DFT results

HSE06 with spin–orbit coupling predicts that n-type conduction in RbPO$_2$F$_2$ (#62) has a thermopower at 600 K for a doping level of 1e+18 cm⁻³ of -501 μV/K, a thermopower at 600 K for a doping level of 1e+19 cm⁻³ of -306 μV/K and a thermopower at 600 K for a doping level of 1e+20 cm⁻³ of -129 μV/K.